A neutral Te-on-Mo antisite (3-fold site) in Mo3VS4Te4 in Imm2 (24-atom cell) was studied in DFT-LDA, where its D(E) averaged from about 0.4 eV below to about 0.4 eV above EF equals 0.527 states/eV per atom.
The neutral P self-interstitial in Pd6Y2P3 in P31m (33-atom supercell) was studied in SCAN, where its D(E) averaged from about 0.4 eV below to about 0.4 eV above EF equals 0.389 states/eV per atom.
Within DFT-LDA, Sr5MgZn2 in Fmmm is found to have a D(E) averaged from about 0.4 eV below to about 0.4 eV above EF of 1.152 states/eV per atom.
Within r2SCAN+SOC, AlInCu2Pt2Ti2 in P-4m2 is found to have a D(E) averaged from about 0.4 eV below to about 0.4 eV above EF of 0.409 states/eV per atom.
A neutral La vacancy (next to 4 Bi and 8 La) in La6SnBi in P4/mmm (32-atom cell) was studied in r2SCAN+SOC, where its D(E) averaged from about 0.4 eV below to about 0.4 eV above EF equals 1.213 states/eV per atom.
Within DFT-LDA, Al2Pd in Fm-3m is found to have a D(E) averaged from about 0.4 eV below to about 0.4 eV above EF of 0.380 states/eV per atom.
Within r2SCAN+rVV10, a Zn atom occupying a Co lattice site in L12 Pt3Co (1 of 8 replaced) is found to have a D(E) averaged from about 0.4 eV below to about 0.4 eV above EF of 0.790 states/eV per atom, a spin polarisation of the electronic states near the Fermi level of -17.22 % and a largest atomic spin magnetic moment of 2.264 Bohr magnetons.
Within DFT-LDA, a neutral Ge vacancy (next to 4 Si) in Ge3Si7C2 in P3m1 (48-atom cell) is found to have a D(E) averaged from about 0.4 eV below to about 0.4 eV above EF of 0.174 states/eV per atom.
F substituting for O in infinite-layer SrCuO2 in P4/mmm (1 in 16) was studied in HSE06 hybrid DFT, where its D(E) averaged from about 0.4 eV below to about 0.4 eV above EF equals 0.127 states/eV per atom.
Within r2SCAN meta-GGA, a neutral Pd-on-Cu antisite in Hf4PdCu in P4/mmm (54-atom cell) is found to have a D(E) averaged from about 0.4 eV below to about 0.4 eV above EF of 0.635 states/eV per atom.
Within HISS, Pt3Ge2 in Cmcm is found to have a D(E) averaged from about 0.4 eV below to about 0.4 eV above EF of 0.304 states/eV per atom.
Within HSEsol, a Sn atom occupying a Ga lattice site (site 1 of 3) in Ga3Sc4Ge in Pmm2 (1 of 12 replaced) is found to have a D(E) averaged from about 0.4 eV below to about 0.4 eV above EF of 0.542 states/eV per atom.
Within r2SCAN meta-GGA, a neutral Zr monovacancy (8-fold site) in Zr5Sb3 in P6_3/mcm (32-atom supercell) is found to have a D(E) averaged from about 0.4 eV below to about 0.4 eV above EF of 0.773 states/eV per atom.
A Ga atom occupying a Zn lattice site in Zn2Au2Ba3P4 in P-3m1 (1 of 8 replaced) was studied in HSE06 hybrid DFT, where its D(E) averaged from about 0.4 eV below to about 0.4 eV above EF equals 0.169 states/eV per atom.
Within r2SCAN meta-GGA, Ni5Pt2Fe in Cmmm is found to have a D(E) averaged from about 0.4 eV below to about 0.4 eV above EF of 0.901 states/eV per atom, a spin polarisation of the electronic states near the Fermi level of -66.34 % and a largest atomic spin magnetic moment of 3.309 Bohr magnetons.
Co substituting for Ni (5-fold site) in La2PtNi3As4 in C222 (1 in 9) was studied in HISS, where its D(E) averaged from about 0.4 eV below to about 0.4 eV above EF equals 0.312 states/eV per atom.
Within vdW-DF, La2YAg in C2/m is found to have a D(E) averaged from about 0.4 eV below to about 0.4 eV above EF of 1.235 states/eV per atom.
Ni7PdPtFe3 in Pmm2 was studied in r2SCAN+rVV10, where its D(E) averaged from about 0.4 eV below to about 0.4 eV above EF equals 0.622 states/eV per atom, its spin polarisation of the electronic states near the Fermi level equals -57.29 % and its largest atomic spin magnetic moment equals 3.354 Bohr magnetons.
A neutral C interstitial defect in NiMoB2 in P2_1/m (32-atom supercell) was studied in optB88-vdW, where its D(E) averaged from about 0.4 eV below to about 0.4 eV above EF equals 0.341 states/eV per atom.
Within BLYP, an Ag atom occupying an Au lattice site in Au2Y7Te2 in Imm2 (1 of 6 replaced) is found to have a D(E) averaged from about 0.4 eV below to about 0.4 eV above EF of 1.010 states/eV per atom.
A neutral H interstitial in Nb2IrRh in P4/mmm (32-atom cell) was studied in r2SCAN meta-GGA, where its D(E) averaged from about 0.4 eV below to about 0.4 eV above EF equals 0.749 states/eV per atom.
Within GGA-PBEsol, InRh4Se8 in I-4m2 is found to have a D(E) averaged from about 0.4 eV below to about 0.4 eV above EF of 0.552 states/eV per atom.
Within GGA-PBEsol, a Si atom occupying a Ga lattice site (next to 8 Ga and 4 Hf) in Ga5HfMg2 in C2/m (1 of 20 replaced) (remark: doubtful) is found to have a D(E) averaged from about 0.4 eV below to about 0.4 eV above EF of 0.368 states/eV per atom.
Ba2Zn7Al in P-4m2 was studied in HSEsol, where its D(E) averaged from about 0.4 eV below to about 0.4 eV above EF equals 0.534 states/eV per atom.